Calculated properties

Calculations on the saddle point for the gas-phase NbCl₅ + CH₃SH → Nb(CH₃S)Cl₄ + HCl protonolysis reaction (reaction path with spin multiplicity 1) with ωB97X-D3(BJ) yield a length of the Nb-Cl bond being cleaved of 2.72 Å, a Mayer bond order of the breaking Nb–Cl bond of 0.51, a length of the H-S bond being cleaved of 1.74 Å, a Mayer bond order of the breaking H–S bond of 0.33, a forming Nb–S bond length of 2.50 Å and a Mayer bond index for the forming Nb-S bond of 0.89.